compound; symmetry; system; method; remark; result
4H-SiC(11-20) with 14.9 O per nm² adsorbed onto the initially bare surface; -; reaction O(g) → O(surface), 1.07 nm² cell; RPBE//r2SCAN+rVV10; "r2SCAN+rVV10 missed its lab check on metals; a lower structure may exist; a rebuilt layer, which a real surface needn't reach"; mean reaction energy (from zero up to this coverage) -6.28 eV
missing O atom near the interface of amorphous La2O3 with amorphous HfO2; -; 2.3 Å into the amorphous La2O3 from interface 1, at a site bonded to 4 La; r2SCAN; "one site in one model; the glass itself may hold the carrier; a lower electronic state wasn't relaxed; includes a wider rearrangement of the stack; a lower structure may be missing; the same calculation in HSE06 missed its lab check"; transition level above valence band of amorphous La2O3 (+2/0) 3.08 eV
cubic InP; #216; substitutional strontium on the indium site, charge -1, no free-carrier scattering, 1e20 defects/cm³; PBEsol (partly with r2SCAN force constants) + T-matrix and Boltzmann transport; "the same calculation in r2SCAN missed its lab check on dopants that give free carriers; the defect's scattering is probably a little low"; "lattice thermal conductivity at 200 K 23.2 W/(m K); lattice thermal conductivity at 400 K 13.5 W/(m K); lattice thermal conductivity at 600 K 9.43 W/(m K)"
bare rutile GeO2(110); -; ordered monolayer of the sulfonic acid C18H38O3S (R-SO3H → RSO3* + H*, R = octadecyl, H* on a surface anion), 3.74 molecules per nm², 2 per cell; rev-vdW-DF2; "this kind of calculation missed its lab check; sensitive to the slab's thickness"; monolayer thickness (from the uncoated surface's top atom to the molecules', not counting H) 17.1 Å
bare (101)-oriented anatase TiO2 substrate; -; ordered monolayer of the carboxylic acid C7HF5O2 (R-COOH → RCOO* + H*, R = pentafluorophenyl, H* on a surface anion), 2.58 molecules per nm², 1 per cell; optB88-vdW on rev-vdW-DF2 geometries; "this kind of calculation missed its lab check; such changes were mostly too negative"; change in work function on coating (the step in the vacuum level, with no band bending) -0.61 eV
Ni2Al3; P-3m1; free-standing 0.74 nm diameter [10-10] nanowire, 22 atoms per repeat, as Al14Ni8, 300 K, current along the wire; r2SCAN; "not checked against measurements; partly reconstructed from the ideal cut; a lower structure may have been missed"; "ballistic conductance (Fermi level shifted by -0.2 eV) 3.35 G₀; ballistic conductance (Fermi level shifted by -0.1 eV) 1.94 G₀; ballistic conductance (Fermi level shifted by +0.1 eV) 2.11 G₀; ballistic conductance (Fermi level shifted by +0.2 eV) 2.98 G₀"
the reaction Al(C2H5)F2* → Al(C2H5)F* + F* on Al-terminated NiAl(100); -; -; rev-vdW-DF2; this method puts whole depositions too far uphill; reaction energy (each species adsorbed separately) 0.09 eV
the gas-phase dissociative electron attachment e⁻ + As(NEt2)2(OH) → As(NEt2)(OH)⁻ + NEt2; -; -; PBE0-D3(BJ)//ωB97X-D3(BJ); not checked against measurements; thermochemical threshold energy at 0 K 1.57 eV
Cu; #225; cleavage fracture on a (100) plane decorated with Cd_Cu substitutional defects, 3.92 Cd per nm² or 1 per 4 primitive cells of the plane, neutral cell, cut between atomic planes 1.79 Å apart; r2SCAN+rVV10 on r2SCAN geometries; not checked against measurements; relaxed work of separation (both faces together) 3.39 J/m²
bare tetragonal SrTiO3(001), TiO2-ended; -; ordered monolayer of the alcohol C4H10O (R-OH → RO* + H*, R = butyl, H* on a surface anion), 3.3 molecules per nm², 1 per cell; optB88-vdW on rev-vdW-DF2 geometries; "this kind of calculation missed its lab check; such changes were mostly too negative"; change in work function on coating (the step in the vacuum level, with no band bending) -0.69 eV
Ga_i in amorphous HfO2; -; charge +1, Fermi level at mid-gap, mean over cells' lowest sites; r2SCAN; "not checked against measurements; a learned potential made the glass; the glass settled further in some cells"; "solution energy (against bulk Ga) 0.87 eV; solution energy (against a free Ga atom) -1.97 eV"
periclase (MgO); -; substitutional osmium on the magnesium site, net spin 0 μB at charge 0 and 1 μB at charge -1; HISS; such values missed their lab check; "vertical photoionization energy (electron release from charge -1) 2.47 eV; vertical emission energy if radiative (hole capture at charge -1) 5.34 eV"
GaMe3 adsorbed on bare diamond(100), with symmetric dimers (2×1); -; coverage 0.99 per nm², intact; r2SCAN+rVV10; "partly dissociated, with a bond stretched by over 18%; at best metastable, as a reacted form is lower in r2SCAN+rVV10"; "net Bader charge on the adsorbate 0.96 e; vacuum level shift on adsorption -1.26 eV"
AlCl adsorbates on η2-CuAl(001) with Al/Cu termination, b < c < a axis convention; -; 1.23 nm² cell; RPBE//rev-vdW-DF2; "not checked against measurements; at best metastable in rev-vdW-DF2"; mean adsorption energy per adsorbate (negative if bound) (9.7 per nm²) -1.37 eV
CH3O adsorbed on Rh(211) precovered with 1.7 hfac per nm²; -; 1.78 nm² cell, hfac: hexafluoroacetylacetonate; rev-vdW-DF2; "the layer has a lower arrangement that the search missed; the search may have missed a lower arrangement of the layer"; "net Bader charge on the adsorbate -0.35 e; work function change on adsorption -0.15 eV; highest harmonic wavenumber of the adsorbate 3004 cm-1"
amorphous Ga-Zn oxide (Ga:Zn = 1:2); -; "O vacancy holding one H (charge 0; as H on metal; the missing O was bonded to 1 Ga and 2 Zn; nearest metals Zn at 1.7 Å, Ga at 1.9 Å, Zn at 2.3 Å, Zn at 3.2 Å and Zn at 3.4 Å)"; r2SCAN; "not checked against measurements; a learned potential made the glass; it may ionize in a larger cell; this form is never the stable one in HSE06"; "standard deviation of the whole ESR pattern from In, Ga and H hyperfine splittings 80.2 mT; standard deviation of the whole ESR pattern from In, Ga and H hyperfine splittings (without the nucleus that adds most) 3.0 mT; participation ratio of the spin (as a share of a cell of about 160 atoms) 0.039"